crystal; space group; system; method; remark; result
monoclinic SrBa4O5; C2/m; -; MACE-MPA-0 (machine-learned potential); without LO-TO splitting; highest zone-center phonon frequency 332 cm⁻¹
orthorhombic Nb2RuIrO8; Imm2; (001) in-plane biaxial strain of +1.5%, no out-of-plane cell relaxation; HSE; -; calculated band gap 1.44 eV
rhombohedral ZnAs2Te; R3m; -; r2SCAN+D4; -; volume 25.0 Å³ per atom
tetragonal MnPd2Al; I4/mmm; cell parameters taken from MnPd2Ga; r²SCAN; -; net magnetic moment 1.08 μB per atom